NaHgP in P63/mmc was studied in r²SCAN, where its volume equals 23.0 Å3/atom.
Within phonons alone in PBEsol, at 300 K, CuTh2Si3 in P-6m2 is found to have an electronic mean free path ℓ at T = 300 K of 11.8 nm.
ScAgRb2F6 in Fm-3m was studied in r2SCAN+rVV10, where its calculated density equals 4.33 g cm⁻³, its formation energy with respect to competing phases equals 4 meV/atom and its atomisation energy per atom equals 4.66 eV/atom.
GeS2 in Pbam (gap: HSE06, wavelength: 589, thickness: 500) was studied in an independent-particle absorption spectrum (r2SCAN, shifted to HSE06's gap), where its calculated absorption onset relative to the band gap equals 0.36 eV, its real part of the complex refractive index at 589 nm equals 2.41 and its optical birefringence at 589 nm equals 0.104. In experiments on GeS2 (amorphous), the refractive index is 2.1635 (at 532 nm).
Al4Sb2O9 in Pbam was studied in HSE, where its calculated min. direct gap equals 4.21 eV.
WO3N in I4mm was studied in r2SCAN+D4, where its calculated density equals 4.10 g cm⁻³.
Within r²SCAN, AlLiS2 in P-4m2 is found to have a formation energy per atom of -1.45 eV/atom.
Within GGA-PBEsol, C14 Laves phase Tc2Sc in P6_3/mmc is found to have a resistivity of a square wire of width 8 nm at 300 K of 74.7 micro-ohm cm.